Calculated properties

With r²SCAN, we obtain for Ga2AlBN4 (space group Cm) (at 4.5 GPa) an electron effective mass of 0.29 m_e.
With GGA-PBEsol, we obtain for zinc-blende iron mononitride (space group F4̄3m) ((001) biaxial strain, ε = -2.4%) a density of states within about 0.2 eV of the Fermi level of 0.652 states/eV per atom, a mean Fermi velocity of 3.560 10⁵ m/s, an energy relative to the unstrained cell of 6.924 meV/atom and a mean in-plane stress, positive in tension of -4.724 GPa.
Calculations on MgZn₂O₃ (space group P6₃mc) (at 12 GPa) with PW91 yield a hole mass (harmonic mean over directions) of 0.739 m_e.
Calculations on ordered W₀.₂₅Mo₀.₇₅O₂ (space group P2/m) with r²SCAN yield a density of 7.542 g/cm³, a mean distance to the nearest neighbour of 1.958 Å, a lattice constant a of 4.936 Å, a lattice constant b of 2.712 Å, a lattice constant c of 9.863 Å and a β of the conventional cell of 90.12 °.